Computed values

[r2SCAN] Nb3AlC2 (10-10) (P63/mmc), 0.5 Al (out of NbAl) termination above Nb (out of NbC), C (out of NbC), NbAl0.5 (out of NbAl) and NbC: tensile surface stress averaged over directions = 1.4 N/m
[r2SCAN] Tc2P3 (100) (C2/m), P termination above P and P: tensile surface stress averaged over directions = 1.2 N/m
[r2SCAN] Mg5CrS6 (111) (C2/m), Mg2S2 termination above MgCrS2: tensile surface stress averaged over directions = 1.0 N/m
[r2SCAN] Na2Cu2ZrS4 (010) (C2/m), Na2Cu2ZrS4 termination above Na2Cu2ZrS4: tensile surface stress averaged over directions = 0.0 N/m
[r2SCAN] CeMg2Ni9 (10-11) (R-3m), a half-occupied layer of Ce termination above Ni: tensile surface stress averaged over directions = 1.3 N/m
[r2SCAN] Zr10Al6O (10-11) (P-31m), a half-occupied layer of Zr2O termination above Al: tensile surface stress averaged over directions = 1.1 N/m
[r2SCAN] La2BiO2 (I4/mmm), (103) surface, ending in O over La2Bi: tensile surface stress averaged over directions = 1.0 N/m
[r2SCAN] TbAgAs2 (411) (Pnma), As termination above As and Tb2Ag2As2: tensile surface stress averaged over directions = 1.3 N/m